First-principles data

r²SCAN+rVV10 gives a single B adatom on Al(111) (remark: not checked against measurements; one such structure, met by chance) an atomic adsorption energy with respect to the isolated atom, once incorporated into or reconstructing the surface of -5.104 eV.
r²SCAN+rVV10 predicts that a single Zr adatom on monolayer WS₂ (remark: this method missed its lab check on metal adatoms; one such structure, met by chance) has an atomic adsorption energy with respect to the isolated atom, once incorporated into or reconstructing the surface of -3.842 eV.